Al$_2$AsP (P$\bar{4}$m2) by GGA-PBEsol -> transverse speed of sound in a polycrystal 3.724 km/s, elastic Debye temperature 442.8 K